Computed values

Task: estimate the HSE result for the calcium-tantalum pair (Ca(Zr)–Ta(Zr)) in m-zirconia (charge -2, spin 1/2, about C1 symmetry, nucleus: Ta with 7 O at 1.97 to 2.25 Å, part of the defect and with the most spin) (remark: transition-metal guests' couplings missed their lab check; much of the isotropic part may be the PAW potential's error; the PAW potential made test molecules' isotropic parts too large; the orbital term is left out, and may be large; the isotropic part lacks core polarization; in a test radical the isotropic part was over 25% off the all-electron value).
Answer: isotropic hyperfine interaction parameter for tantalum-181 -432 MHz